crystal, space group, functional, result
CaGeN2, Pna2_1, r²SCAN, electron m* (∥ a) 0.30 m₀; electron effective mass along [001] 0.33 m₀; electron effective mass along the b axis 0.39 m₀
CH5NaO6P2, P2_1/c, r2SCAN+rVV10, electron mass 4° off the ab-plane normal 0.51 m₀; electron effective mass along the b axis 0.52 m₀; conduction-band effective mass at 4° from the a axis 0.61 m₀
C3HO6Tb, Pnma, r2SCAN+rVV10, electron effective mass along the b axis 3.2 m₀; electron effective mass along [001] 19 m₀; electron m* (∥ a) 19 m₀
CsCaZrF7, Cmcm, r²SCAN, electron effective mass along [001] 4.6 m₀; electron effective mass along the b axis 9.9 m₀; electron m* (∥ a) 21 m₀